Calculated properties

In experiments on Si0.5Ge0.5 (alloy, amorphous), the optical gap is 1.43 eV (film, hydrogenated a-Si,Ge:H, about 50 at.% Ge, magnetron sputtered, Tauc plot). DFT (PBE) predicts that SiGe (P3̄m1) (remark: doubtful: the gap is so narrow that the bands may be crossed or inverted) has a theoretical bandgap of 0.0 eV.
PET-MAD-S 1.6+D3(BJ) (machine-learned potential) predicts that M'-YTaO₄ (-2.4% biaxial strain in the (001) plane) has an elastic strain energy of 13.45 meV/atom and an average of the two in-plane principal stresses (tension taken as positive) of -7.773 GPa.
DFT (PBEsol) gives a 2D sheet of GeP (-1.2% biaxial strain in its plane) a mean nearest-neighbour distance of 2.338 Å, a vertical height h between the lowest and highest atoms of 5.010 Å, a minimum first-shell coordination distance d_min of P of 2.332 Å and a longest P–neighbour distance in the first coordination sphere of 2.362 Å.
DFT (PBEsol) predicts that HfZrC₂ (P4/mmm) has a stiffness matrix element C33 of 524.2 GPa, a stiffness matrix element C44 of 163.6 GPa, a polycrystalline Poisson's ratio ν (Hill average) of 0.206, a longitudinal wave velocity of the polycrystalline aggregate of 7.043 km s⁻¹, a polycrystalline shear wave velocity of 4.287 km s⁻¹ and an elastic-constant Debye temperature TD of 607.9 K.
LAK predicts that BaPt₅ (P6/mmm) (-0.5% biaxial strain in the (0001) plane) has a V/N of 20 A^3/atom.
DFT (PBEsol) gives alpha-Sc a minimum optical phonon frequency ω_min at the Γ point (imaginary modes negative) of 135.8 1/cm.
Experiment gives unstrained AlP (zincblende, F-43m) a band gap of 2.49 eV (0 K, indirect). DFT (PBE) predicts that wurtzite AlP (+2% uniaxial strain along [1-100]) has a theoretical bandgap of 1.8 eV.
BLYP gives MnSnCl₆ (R3) a largest single-site spin moment (m_max) of 4.311 μ_B.
MACE-MPA-0 (machine-learned potential) predicts that Ti₂CoNiSi₂ (Amm2) (+3% biaxial strain in the (010) plane) has a V/N of 13 A^3/atom.
r2SCAN+rVV10 gives TiSiO₄ (P2) (at 5 GPa) a theoretical Eg^dir of 4.234 eV.
BLYP gives a 2D sheet of VOBr (+1.5% biaxial strain in its plane) an electron work function of 5.0 eV.
WC predicts that rock-salt YSe (Fm-3m) (-2.4% biaxial strain in the (001) plane) has a near-Fermi-level density of states (DOS, window half-width ≈ 0.2 eV) of 0.484 states/eV per atom and a mean carrier speed at the Fermi energy of 8.417 10⁵ m/s.
DFT (r2SCAN) gives Ga₄As₃Sb (Pmm2) a V/N of 24 A^3/atom.
DFT (PBEsol) predicts that Cu₂Sc₂S₃Se (C2) (at 1.5 GPa) has an electron band mass of 0.89 mₑ.
revTPSS gives tetragonal TlInSe₂ (I4/mcm) (remark: doubtful: it includes the strain energy of another functional's geometry) a heat of formation of -0.5 eV/atom.
DFT (r2SCAN) predicts that LuAgSe₂ (P2₁2₁2₁) (+2.4% uniaxial strain along [100]) has a longest Se–neighbour distance in the first coordination sphere of 2.847 Å.